Calculated properties

compound	case	method	result
w-ZnO with a 180° domain wall on (21-30)	at -3% biaxial strain transverse to the polar axis, IDB* domain wall, kink-to-kink distance 2½ cells, step carried by the kinks already present	r²SCAN+rVV10	average zinc bond length within a domain 1.948 angstrom; mean Zn bond length at the domain wall 1.943 angstrom; mean Zn bond length at the transition state for domain-wall motion 1.941 angstrom
w-ZnS with a 180° domain wall on (11-20)	armchair inversion domain boundary, +2% biaxial strain perpendicular to the c axis	r²SCAN+rVV10	average zinc bond length within a domain 2.348 angstrom; mean Zn bond length at the domain wall 2.348 angstrom; mean Zn bond length at the transition state for domain-wall motion 2.340 angstrom
w-Zn0.750Cd0.250O with a 180° domain wall on (10-10)	zigzag inversion domain boundary (IDB*), single random configuration of 216 sites	r²SCAN+rVV10	average zinc bond length within a domain 1.974 angstrom; average cadmium bond length within a domain 2.174 angstrom; mean Zn bond length at the domain wall 1.972 angstrom; mean Cd bond length at the domain wall 2.182 angstrom